When the hexagonal Al2FeSi (10-10) surface (space group P63/mmc) (no spin) is calculated with r2SCAN, the surface energy σ is 1.36 J/m^2.